{"compound": "CsRbNiBi2", "space_group": "Cmcm", "method": "DFT (r2SCAN)", "average nearest-neighbor distance around Rb (CN = 2) [Å]": 3.272}